Simulation summary

| formula | case | theory | remark | principal ¹³⁹La hyperfine value (smallest in size) [MHz] | principal ¹³⁹La hyperfine value (middle in size) [MHz] | principal ¹³⁹La hyperfine value (largest in size) [MHz] |
|---|---|---|---|---|---|---|
| A-type lanthanum sesquioxide | nearest-neighbor Si_{La}–Zr_{La} pair, charge +1, spin 1/2, about Cs symmetry, nucleus: La with 7 O at 2.40 to 2.66 Å, 4.01 Å from the atom with the most spin, mean of 2 alike | HSE06 | hardly checked against measurements for such a metal; this charge is never the stable one; the isotropic part lacks core polarization | 19.1 | 19.6 | 22.0 |